First-principles data

With PBEsol, we obtain for Sr2AuAs (space group Fm-3m) a lowest optical phonon at the zone centre (negative if imaginary) of 62.70 cm⁻¹, a mean lattice thermal conductivity at 300 K of 1.224 W/(m K) and a mean lattice thermal conductivity at 300 K with a single isotope of each element of 1.225 W/(m K).